Computed values

With PET-MAD-S 1.6 (machine-learned potential), we obtain for AlZnLi₂ in Fm3̄m an incompressibility of 39 GPa.
Calculations on Pb₂Si₆CGe₇ in P3m1 (under 1 GPa pressure) with PBE yield a N(E) within ~0.4 eV of E_F of 0.199 states/eV per atom.